DFT results

1. Zr3GeO8 (space group I-42m, no. 121), zirconium-site rhenium (Re_{Zr}) (4-fold site), 1 in every 12 substituted: HLE17 cell spin magnetic moment 1 μB, largest atomic spin magnetic moment 0.776 μB